DFT results

Task: estimate the DFT-r2SCAN result for a neutral Cu vacancy in Cu3PSe2S2 [Pmn21].
Answer: M_tot(with vacancy) − M_tot(pristine) 0.00 Bohr magnetons

Q: What does r²SCAN+rVV10 give for a neutral Se vacancy in Ta2Pt3Se8 [Pbam]?
A: The M_tot(with vacancy) − M_tot(pristine) is 0.00 Bohr magnetons.